Q: What does PBEsol ΔSCF on r2SCAN+rVV10 geometries give for an N atom (in C12H31GaN3; bonded to H, 2 C and Ga; donating an H bond to O) of reacted Ga(NEt2)3 (turned into C12H31GaN3 (with H from the slab, on O)) on hydroxylated α-cristobalite SiO2(101) (single silanols, 4.9 OH/nm²) (θ = 0.61 nm⁻²) (remark: its lab check passed, but had no case like this; other products may be lower)?
A: The N 1s core-level binding energy (CLBE, from the surface's pre-adsorption vacuum level, aligned to one measured peak) is 405.88 eV.

Task: estimate the PBEsol ΔSCF on r2SCAN+rVV10 geometries result for an N atom (bonded to 2 C and Ta, and to Si of the surface; N-C 1.49 to 1.50 Å, N-Ta 2.38 Å, N-surface Si 1.85 Å) of intact adsorbed Ta(NMe2)5 on clean β-Si3N4(0001) surface (θ = 0.67 nm⁻²) (remark: its lab check passed, but had no case like this; the surface is metastable, as it has a lower form; at best metastable, as a reacted form is lower).
Answer: N 1s core-level binding energy (CLBE, from the surface's pre-adsorption vacuum level, aligned to one measured peak) 405.04 eV and N 1s core-level shift with respect to the substrate line 2.23 eV

Q: What does PBEsol ΔSCF on r2SCAN+rVV10 geometries give for an N atom (in C6H18N3Zr; bonded to 2 C and Zr, and to Al of the surface) of the adsorbed product of the step O-H* + Zr(NMe2)4 → O-Zr(NMe2)3* + HNMe2 on chlorinated α-phase Al2O3(0001) bearing 5.1 terminal chlorine (Cl) and 5.1 bridging OH groups per nm² (θ = 0.73 nm⁻²) (remark: its lab check passed, but had no case like this; the product may have lower forms)?
A: The N 1s core-level binding energy (CLBE, from the surface's pre-adsorption vacuum level, aligned to one measured peak) is 405.82 eV.